DFT results

PBEsol ΔSCF on r2SCAN+rVV10 geometries gives a C atom (in a molecule with no bond to the surface; bonded to 3 H and N; one of 4 alike) of intact adsorbed SiH2(NMe2)2 on OH-terminated α-cristobalite SiO₂(101) bearing 4.9 single Si–OH groups per square nanometer (coverage 0.61 × 10¹⁴ cm⁻²) (remark: its lab check passed, but had no case like this) a C 1s BE (vs. E_vac of the adsorbate-free surface, one-point calibration to experiment) of 291.60 eV.
HSE06 ΔSCF on r2SCAN+rVV10 geometries predicts that a C atom (in C3H9Si; bonded to 3 H and Si; one of 3 alike) of reacted SiMe3F (split into C3H9Si (on O) and F (on Hf)) on clean m-HfO₂(1̄11) (coverage 0.76 × 10¹⁴ cm⁻²) (remark: its lab check passed, but had no case like this; other products may be lower) has a C 1s BE (vs. E_vac of the adsorbate-free surface, one-point calibration to experiment) of 289.32 eV.
PBEsol ΔSCF on r2SCAN+rVV10 geometries gives a C atom (bonded to 3 H and C; one of 4 alike) of intact adsorbed SiH2(NEt2)2 on non-crystalline Al₂O₃ carrying 7.2 OH per nm² of surface (coverage 0.45 × 10¹⁴ cm⁻²) (remark: its lab check passed, but had no case like this; one small patch, and a learned potential made the glass; the surface is metastable, as it has a lower form) a C 1s BE (vs. E_vac of the adsorbate-free surface, one-point calibration to experiment) of 290.13 eV.
r2SCAN ΔSCF on r2SCAN+rVV10 geometries predicts that a C atom (in C4H11NSi; bonded to 2 H, N and C; one of 2 alike) of reacted SiH3(NEt2) (split into C4H11NSi (on O and Ru) and 2 × H (on Ru)) on Ru(0001), with a quarter layer of O in hcp hollows (2×2) (coverage 0.99 per nm²) (remark: its lab check passed, but had no case like this; other products may be lower) has a C 1s core-level binding energy (CLBE, Fermi-level reference, aligned to one measured peak) of 285.33 eV.